gaseous TaF5(OMe2)
functional: PBE0-D3(BJ)
permanent dipole moment: 5.11 D
HOMO level: -9.54 eV
calculated E_LUMO − E_HOMO: 7.92 eV
zero-point correction: 246.2 kJ mol⁻¹
absolute entropy at 298 K (standard state): 463 J/(mol K)
ω of the strongest IR band (harmonic): 641 cm^-1

gaseous TaF4(NHMe), name: tetrafluoro(methylamido)tantalum
functional: ωB97M-V without VV10//ωB97X-D3(BJ)
permanent dipole moment: 3.02 D

gaseous SiF3(SH), name: trifluoro(sulfanyl)silane
functional: ωB97M-V without VV10//ωB97X-D3(BJ)
permanent dipole moment: 1.58 D

gaseous AsCl2(NiPr2)
functional: PBE0-D3(BJ)
permanent dipole moment: 3.83 D
HOMO level: -6.92 eV
calculated E_LUMO − E_HOMO: 5.68 eV
zero-point correction: 519.6 kJ mol⁻¹
absolute entropy at 298 K (standard state): 495 J/(mol K)
ω of the strongest IR band (harmonic): 3122 cm^-1

gaseous GeCl3(OSiMe3), name: trichloro(trimethylsiloxy)germane
functional: ωB97M-V without VV10//ωB97X-D3(BJ)
permanent dipole moment: 2.04 D

gaseous RhH(acac)Cl(CO), acac: acetylacetonate
functional: ωB97X-D3(BJ)
total dipole moment: 5.93 D

gaseous V(NH2)(OH)Cl3
functional: ωB97X-D3(BJ)
total dipole moment: 4.26 D

gaseous Rh(C2H4)2Cl
functional: ωB97X-D3(BJ)
total dipole moment: 4.75 D

gaseous Al(C2H5)2F
functional: ωB97X-D3(BJ)
total dipole moment: 1.93 D

gaseous RhH(C2H4)CpI
functional: ωB97X-D3(BJ)
total dipole moment: 5.56 D

gaseous BMe2(NHiPr)
functional: PBE0-D3(BJ)
permanent dipole moment: 1.33 D
HOMO level: -7.30 eV
calculated E_LUMO − E_HOMO: 7.06 eV
zero-point correction: 497.6 kJ mol⁻¹
absolute entropy at 298 K (standard state): 401 J/(mol K)
ω of the strongest IR band (harmonic): 1543 cm^-1

isolated system of one neutral beryllium atom and one neutral lutetium atom, lowest state found, a positive value means Lu is the positive end of the dipole
functional: scalar-relativistic r²SCAN
dipole moment with the atoms 0.15 Å apart: 0.15 D
dipole moment with the atoms 0.2 Å apart: 0.11 D
dipole moment with the atoms 0.25 Å apart: 0.18 D
dipole moment with the atoms 0.3 Å apart: 0.29 D
dipole moment with the atoms 0.35 Å apart: 0.97 D
dipole moment with the atoms 0.4 Å apart: 0.61 D

isolated system of one neutral manganese atom and one neutral antimony atom, lowest state found, a positive value means Sb is the positive end of the dipole
functional: scalar-relativistic r²SCAN
dipole moment with the atoms 1.3 Å apart: 0.13 D
dipole moment with the atoms 1.4 Å apart: -0.36 D
dipole moment with the atoms 1.5 Å apart: -0.80 D
dipole moment with the atoms 1.6 Å apart: -1.19 D
dipole moment with the atoms 1.8 Å apart: -2.34 D
dipole moment with the atoms 2 Å apart: -2.88 D

isolated system of one neutral technetium atom and one neutral bismuth atom, lowest state found, a positive value means Bi is the positive end of the dipole
functional: scalar-relativistic r²SCAN
dipole moment with the atoms 0.9 Å apart: 2.89 D
dipole moment with the atoms 1 Å apart: 0.93 D
dipole moment with the atoms 1.1 Å apart: 0.75 D
dipole moment with the atoms 1.2 Å apart: 0.76 D
dipole moment with the atoms 1.3 Å apart: 1.58 D
dipole moment with the atoms 1.4 Å apart: 1.12 D

gaseous PFBr, name: bromofluorophosphorus
functional: ωB97M-V without VV10//ωB97X-D3(BJ)
permanent dipole moment: 0.82 D

gaseous MoO2Cl2(AsH3), name: (arsine)dichlorodioxomolybdenum
functional: ωB97M-V without VV10//ωB97X-D3(BJ)
permanent dipole moment: 3.81 D